According to MS2, Pd2CoFe3 (P3m1) (remark: doubtful: it includes the strain energy of another functional's geometry) has a formation enthalpy of 0.1 eV/atom.
According to GGA-PBEsol, Ba2ZnMoO6 (Fm-3m) (at 8 GPa) has an average volume per atom of 12 Å³/atom.